## N-decorated O vacancy near the interface of amorphous HfO<sub>2</sub> on amorphous SiO<sub>2</sub>, 2.7 Å deep in a-HfO<sub>2</sub>, measured from interface 1
DFT-r2SCAN results
remark: one site in one model; not checked against measurements
binding energy (positive if bound) relative to a free N atom (charge +1 before and after): 4.07 eV
binding energy (positive if bound) relative to a free N atom (charge 0 before and after): 6.37 eV
binding energy (positive if bound) relative to a free N atom (Fermi level at the CBM of amorphous HfO2): 9.31 eV

## an O vacancy with added N near the interface of amorphous Al2O3 on amorphous InGaZn4O7, 1.0 Å into the amorphous InGaZn4O7 from interface 1
DFT-HSE06 results
remark: one site in one model; a lower structure may be missing; a nearby site is lower; a lower state of another sort isn't counted; includes a wider rearrangement of the stack; an unsure charge correction; not checked against measurements
binding energy (positive if bound) relative to a free N atom (Fermi level at the VBM of amorphous InGaZn4O7): 5.33 eV

## N-decorated O vacancy near the interface of amorphous Al<sub>2</sub>O<sub>3</sub> on amorphous InGaZnO<sub>4</sub>, 5.1 Å deep in a-Al<sub>2</sub>O<sub>3</sub>, measured from interface 2
DFT-r2SCAN results
remark: one site in one model; includes a wider rearrangement of the stack; a lower structure may be missing; the defect moves or rebonds away from this site; a nearby site is lower; a lower state of another sort isn't counted; an unsure charge correction; not checked against measurements
binding energy (positive if bound) relative to a free N atom (Fermi level at mid-gap of amorphous InGaZnO4): 2.97 eV

## an O vacancy with added N near the interface of amorphous SiO2 on monolayer MoS2, 1.8 Å into the amorphous SiO2 from interface 1
r²SCAN+rVV10 results
remark: one site in one model; not checked against measurements
binding energy (positive if bound) relative to a free N atom (charge 0 before and after): 5.50 eV
binding energy (positive if bound) relative to a free N atom (Fermi level at mid-gap of monolayer MoS2): 5.60 eV
binding energy (positive if bound) relative to a free N atom (Fermi level at the CBM of monolayer MoS2): 6.46 eV

## N-decorated O vacancy near the interface of amorphous SiO<sub>2</sub> on amorphous InGaZnO<sub>4</sub>, 1.2 Å deep in a-InGaZnO<sub>4</sub>, measured from interface 2
HISS results
remark: one site in one model; includes a wider rearrangement of the stack; a lower structure may be missing; the defect moves or rebonds away from this site; an unsure charge correction; not checked against measurements
binding energy (positive if bound) relative to a free N atom (Fermi level at mid-gap of amorphous InGaZnO4): 4.30 eV